DFT results

Task: estimate the optB88-vdW//rev-vdW-DF2 result for the Ni(CH₂CHCH₂)* + H* → Ni* + CH₃CHCH₂* step on the Al-terminated (101̄1) facet of Ni₂Al₃ (remark: the same calculation in rev-vdW-DF2 missed its lab check; the surface itself rearranges; the saddle is only one stage's, and another may be higher; DFT didn't follow the whole path).
Answer: activation barrier from the separately adsorbed reactants 1.27 eV

Task: estimate the optB88-vdW//rev-vdW-DF2 result for N2O adsorbed on Ru(0001) precovered with 9.8 CO per nm² (1.02 nm² cell) (remark: the same calculation in rev-vdW-DF2 missed its lab check on clean surfaces; an adsorbed state may be short-lived).
Answer: change in adsorption energy from the clean surface (positive if weaker) 0.37 eV